r2SCAN+rVV10 run on monoclinic KAuCl4 (P2_1/c) finished: G = 6.5 GPa, E = 17.2 GPa, Poisson ratio = 0.32, density = 3.88 g/cm3, inverse volume compressibility = 15.9 GPa, A_U = 0.82 [observed: density = 3.75 g/cm³ (monoclinic)]